AgAuGa2S4 (space group I-4) by r2SCAN -> E_hull 53 meV per atom, cohesive energy per atom 3.51 eV per atom, density 5.57 g cm⁻³, energy of formation including the spin-orbit interaction -0.533 eV per atom
Rb4PmAc3O8 (space group R-3m) by r2SCAN (remark: 4f levels left out) -> E_hull 11 meV per atom, density 6.51 g cm⁻³, energy of formation including the spin-orbit interaction -2.743 eV per atom